Simulation summary

PBE0-D3(BJ)//ωB97X-D3(BJ) gives the polar dissociation of an isolated AlBr<sub>2</sub>I molecule to AlBr<sub>2</sub>⁺ and I⁻ by electron impact (remark: not checked against measurements) a 0 K thermochemical limit for the reaction of 8.02 eV.